[r²SCAN] MoNi4 (I4/m), +1.5% biaxial strain in the (001) plane, other dimensions held: density of states within about 0.2 eV of the Fermi energy = 1.025 states/eV per atom
[HSE06@PBE] α-quartz-type carbon dioxide: theoretical Eg = 8.56 eV
[PET-OMat-S (machine-learned potential)] β-Si3N4 (P63/m), +1.5% uniaxial strain along [0001]: elastic strain energy = 3.435 meV per atom, uniaxial stress σ (positive in tension) = 6.795 GPa
[GGA-PBEsol] ScNbH2 (Pmmm), +1.6% uniaxial strain along [100]: density of states within about 0.2 eV of the Fermi energy = 0.475 states/eV per atom, Fermi-surface average of vF = 3.154 10⁵ m/s, elastic strain energy = 1.928 meV per atom, uniaxial stress σ (positive in tension) = 3.130 GPa
[WC] Pb2SbVO6 (Amm2): theoretical Eg = 0.00 eV
[GGA-PBE] CoPtNi2Si4 (Pm), +2% biaxial strain in the (010) plane, other dimensions held: density of states within about 0.4 eV of the Fermi energy = 0.316 states/eV per atom, elastic strain energy = 11.37 meV per atom, avg. in-plane stress (+ = tension) = 6.934 GPa
[GGA-PBEsol] SrV2C2 (P4mm), spins ferromagnetic: density of states within about 0.4 eV of the Fermi energy = 0.723 states/eV per atom, degree of spin polarisation around EF = -0.45 %, largest local magnetic moment (spin contribution) = 0.195 Bohr magnetons
[r²SCAN] LuNi2Si2 (I4/mmm), -3% biaxial strain in the (001) plane, other dimensions held: density of states within about 0.2 eV of the Fermi energy = 0.607 states/eV per atom, elastic strain energy = 28.98 meV per atom, avg. in-plane stress (+ = tension) = -11.19 GPa
[r²SCAN] MoN (molybdenum mononitride) (P63/mmc), +1.6% biaxial strain in the (0001) plane: density of states within about 0.2 eV of the Fermi energy = 0.380 states/eV per atom, elastic strain energy = 11.11 meV per atom, avg. in-plane stress (+ = tension) = 10.81 GPa
[EAM (force field)] PdFe2 (C2/c) (remark: without LO-TO splitting): highest optical phonon frequency at Γ = 243 cm^-1
[HSE03] ZnSnN2 (Pmc21): theoretical Eg = 1.10 eV
[PET-OMAD-S (machine-learned potential)] BaSrTi2O6 (Pm), +2.25% uniaxial strain along [010] (remark: doubtful: the cells may differ in a second way, such as a distortion that only some of them made, so their differences needn't come from the stated change): elastic strain energy = 4.712 meV per atom, uniaxial stress σ (positive in tension) = 5.025 GPa
[GGA-PBEsol] HfMoV2O8 (P2): volumetric mass density = 5.859 g/cm3, average nearest-neighbor distance ⟨dNN⟩ = 1.938 Å, cell parameter a = 5.430 Å, cell parameter along the b axis = 5.430 Å, length of lattice vector c = 5.547 Å, lattice parameter β (conventional cell) = 119.1 deg
[GGA-PBEsol] AgInCuSn (Pm), at 4.5 GPa: density of states within about 0.2 eV of the Fermi energy = 0.332 states/eV per atom
[HSE06@PBE] WMo3S4Te4 (Pm), -3% biaxial strain in the (001) plane: theoretical Eg = 0.93 eV
[GGA-PBEsol] Ta2CN (P-6m2): density of states within about 0.4 eV of the Fermi energy = 0.489 states/eV per atom, E − E(Imm2 order, 62% unlike pairs) = -5.074 meV per atom